First-principles data

- TlCuZn12S14 (R3), (14-50) surface: DFT (r2SCAN) specific surface energy 0.54 J/m²
- MgHf15C8N8 (P1), (110) facet: DFT (LDA) specific surface energy 1.91 J/m²
- Mg2WPt9 intermetallic (P4/mmm), (113) facet: DFT (r2SCAN) specific surface energy 1.84 J/m²
- CaPaSb2 (calcium protactinium antimonide) (R-3m), (10-17) facet: DFT (r2SCAN) specific surface energy 0.80 J/m²
- CaBi2O5 (calcium bismuth oxide) (Pbca), (021) facet: DFT (r2SCAN) (remark: may be polar) specific surface energy 0.85 J/m²
- Mg27Cd8SnTe36 (P-4m2), (211) surface: DFT (r2SCAN) (remark: may be polar) specific surface energy 0.56 J/m²
- Mg8Zn3GaSe12 (magnesium zinc gallium selenide) (Cm), (100) facet: DFT (r2SCAN) (remark: may be polar) specific surface energy 0.48 J/m²
- Dy2O3 (dysprosium oxide) (Pbcn), (100) facet: DFT (r2SCAN) specific surface energy 1.26 J/m²
- Cs6SnO (cesium tin oxide) (R3m), (10-14) facet: r2SCAN+rVV10 specific surface energy 0.19 J/m²
- MnHf2O5 (manganese hafnium oxide) (Cmcm), (011) facet: DFT (r2SCAN) specific surface energy 1.19 J/m²
- Bi2O3 (C2), (111) surface: DFT (r2SCAN) specific surface energy 0.43 J/m²
- Fe4Pt3Au intermetallic (P4/mmm), (111) facet: DFT (r2SCAN) specific surface energy 2.04 J/m²
- L21 Co2FeGa, (331) facet: DFT (r2SCAN) specific surface energy 2.45 J/m²
- Ba24HgHf5O36 (barium mercury hafnium oxide) (P-3), (11-21) facet: DFT (r2SCAN) specific surface energy 0.75 J/m²
- antiperovskite Ba3PbN, (211) facet: DFT (r2SCAN) specific surface energy 0.33 J/m²
- KNb2W13Bi2 intermetallic (P4/nmm), (001) facet: r2SCAN+rVV10 specific surface energy 0.24 J/m²